First-principles data

trigonal MnSeF (space group P3m1) (sheared by +2.25% between the [11-20] and [1-100] axes) was studied in rVV10, where its magnetic moment per atom equals 1.3 μB/atom. Within SCAN, tetragonal Fe2B (space group I4/mcm) is found to have a magnetic moment per atom of 1.5 μB/atom. Measurements on it find a saturation moment per atom of 1.27 μB (CuAl2 type). Fe3N2 (space group I4/mmm) (+1.5% uniaxial strain along [100]) was studied in PBEsol+SOC (remark: not the ground state), where its magnetic moment per atom equals 0.0 μB/atom. Within HSE06, tetragonal ScTa₂Fe₃ (space group P4/mmm) is found to have a magnetic moment per atom of 0.9 μB/atom. half-Heusler DyPtSb was studied in MS0, where its magnetic moment per atom equals 1.6 μB/atom. rhombohedral SrRuPb₂O₆ (space group R-3) was studied in HSE06, where its magnetic moment per atom equals 0.2 μB/atom. tetragonal CaPtMnSi₂ (space group I-4m2) was studied in PBEsol+SOC, where its magnetic moment per atom equals 0.5 μB/atom. Within PBEsol+SOC, orthorhombic Ir₂CoCuAl₄ (space group C222) is found to have a magnetic moment per atom of 0.1 μB/atom. Within OFR2, tetragonal Ti₃Pt₂Au (space group P4/mmm) (at the lattice parameters of Sc₃Pt₂Au) is found to have a magnetic moment per atom of 0.4 μB/atom. rhombohedral NiO (space group R-3m) was studied in LDA, where its magnetic moment per atom equals 0.0 μB/atom. tetragonal NaPVO₄ (space group I-4) was studied in PBEsol, where its magnetic moment per atom equals 0.4 μB/atom. Within mBEEF, cubic TiFeNiAl (space group F-43m) (+1.5% biaxial strain parallel to (001)) is found to have a magnetic moment per atom of 0.2 μB/atom. Within r²SCAN+rVV10, tetragonal Rh₂NiCu₄ (space group I4/mmm) (at the lattice parameters of Rh₂NiZn₄) is found to have a magnetic moment per atom of 0.3 μB/atom. orthorhombic Nb₃Fe₃Ni₃InGa₂ (space group Imm2) was studied in PBEsol, where its magnetic moment per atom equals 0.4 μB/atom. monoclinic CoV₂S₆ (space group C2/m) was studied in rVV10, where its magnetic moment per atom equals 0.1 μB/atom. Within HSE06, YRhCoP2 (space group I-4m2) (on the lattice of CaRhCoP2) is found to have a magnetic moment per atom of 0.3 μB/atom.